## CuAg2Au9 (space group P4/mmm)
DFT-r2SCAN results
average imaginary part of the interband relative permittivity (800–2500 nm): 11

## Sc2CoAg (space group P4/mmm)
DFT-r2SCAN results
average imaginary part of the interband relative permittivity (800–2500 nm): 26

## Y2AgSi3 (space group Imm2)
DFT-r2SCAN results
average imaginary part of the interband relative permittivity (800–2500 nm): 24

## Rh3SiB (space group P2_1/m)
DFT-r2SCAN results
average imaginary part of the interband relative permittivity (800–2500 nm): 44